{"compound": "P2 on the Al/Co-terminated (110) surface of CoAl", "method": "r2SCAN+rVV10//rev-vdW-DF2", "remark": "the same calculation in rev-vdW-DF2 missed its lab check; the slab's lower magnetic state isn't used", "formation energy ΔEf with respect to gaseous PH3 and H2 [eV]": -2.59}
{"compound": "wurtzite GaN with Zn on 4.17% of the cation sites and O on 4.17% of the anion sites", "system": "stress-free, one quasi-random Ga46Zn2N46O2 cell, uniform polarization reversal through the layered hexagonal structure", "method": "LDA", "remark": "not checked against measurements", "ferroelectric switching barrier [meV per formula unit]": 460.1, "relative energy of the reversed state (initial state = 0, dopants not redistributed) [meV per formula unit]": -0.1}